First-principles data

compound & symmetry & functional & free-carrier plasma energy [eV] \\
\hline
tetragonal LiIn$_{3}$Bi & I4mm & r2SCAN+rVV10, from the optical spectrum & 6.71 \\